Calculations on an O atom (bonded to 3 Ga; 3.00 Å from the defect) at an O vacancy (charge +2; the missing O was bonded to 3 Ga; nearest metals Ga at 1.7 Å, Ga at 2.1 Å, Ga at 2.2 Å, Ga at 2.5 Å and Ga at 3.3 Å) in amorphous In-Ga-O with In:Ga = 1:5 with DFT (r2SCAN) (remark: not checked against measurements; a learned potential made the glass; without the cell's charged background, about 0.2 eV higher per unit of positive charge; with the core hole its sign may differ) yield an initial-state oxygen 1s core-electron binding energy minus its mean value in the film without defects of 0.56 eV and a change in the atom's initial-state O 1s binding energy on introducing the defect of 0.37 eV.